First-principles data

A vacancy on the oxygen sublattice in KBePO₄ (space group No. 33) was studied in hybrid DFT (HSE06) (remark: further charges may be stable; From another starting structure this defect rearranged the whole cell, so a lower form exists, its energies are upper limits, and its levels may be wrong), where its ε(2+/1+) − Ev equals 1.78 eV, its Ec − ε(2+/1+) equals 5.42 eV, its ε(1+/0) − Ev equals 2.77 eV and its donor ionization energy (1+/0) equals 4.43 eV.